Computed values

At the PBEsol level, Cd5Se2Te3 (space group R3m) shows a volume of 31.7 Å³ per atom. According to PBEsol, Fe₂GeMn₄Si₅ (space group No. 44) has a magnetic moment of 0.79 μB per atom. According to LDA, PdTeY₂ (space group No. 160) has a volume of 25.6 Å³ per atom. At the LDA level, ZrTiSnSe6 (space group P3m1) (remark: doubtful: it includes the strain energy of another functional's geometry) shows a formation energy of -0.90 eV per atom. According to LDA, CaMg₂S₂Se (space group No. 71) (remark: doubtful) has an electron effective mass of 0.20 electron masses. According to vdW-DF-C09, Cu₃Ir (space group No. 187) has a formation energy of 0.09 eV per atom. According to r²SCAN, Hg₂MgS₆Zn₃ (space group No. 156) has a calculated band gap of 1.23 eV. According to HSE06, Fr₄Na₄SeTe₃ (space group No. 107) (+3% uniaxial strain along [110]) has a mean transverse strain of -0.770 %.